Computed values

formula; symmetry; system; theory; remark; result
Pt2In; P63/mmc; -; vdW-DF3-opt2; -; density of states within about 0.2 eV of the Fermi level 0.292 states/eV per atom
Nb5Ir4Pd intermetallic; No. 123; uniaxially strained by +1% along [001]; r²SCAN; -; "lattice constant a 2.843 Å; lattice constant c 19.78 Å; density 13.91 g/cm³; mean distance to the nearest neighbour 2.797 Å; shortest distance from Ir to its first shell of neighbours 2.775 Å; longest distance from Ir to its first shell of neighbours 2.843 Å"
sulfur(IV) oxide (SO2); No. 41; pressurized to 0.5 GPa; DD-r²SCANH; -; computed band gap 6.91 eV
Pt2PdNi4 intermetallic; No. 160; spin-polarized, FM; GGA-PBEsol; -; formation energy 0.06 eV/atom
CaAsO3; No. 148; -; HSE; -; "onset of strong absorption (10 per μm) 3.168 eV; reflectance at 589 nm 17.34 %; refractive index at 589 nm 2.427; extinction coefficient at 589 nm 0.000; refractive index at 193 nm 1.917; extinction coefficient at 193 nm 0.803"
C6H9N3S2; No. 4; (001) biaxial strain, ε = +1.2%; DFT-LDA; -; electron effective mass 2.52 m_e
CoPt7 intermetallic; No. 225; (001) biaxial strain, ε = +2%; r²SCAN; -; computed band gap 0.00 eV
silver copper oxide Ag2Cu2O3; No. 141; pressurized to 9 GPa; WC; doubtful; "density of states within about 0.4 eV of the Fermi level 0.433 states/eV per atom; largest spin moment on one atom 0.074 μB"
Nb5MoPt4 intermetallic; No. 123; -; HSE; -; computed band gap 0.00 eV
cadmium zinc oxide CdZn5O6; No. 156; -; MACE-MPA-0 (machine-learned potential); -; formation energy -1.48 eV/atom
ordered Sn0.5Ge0.5Se0.5Te0.5; No. 11; -; r²SCAN+rVV10; doubtful: it includes the strain energy of another functional's geometry; formation energy -0.19 eV/atom
CH4P2O; P-421m; at 3 GPa; r²SCAN+rVV10; -; electron effective mass 1.01 m_e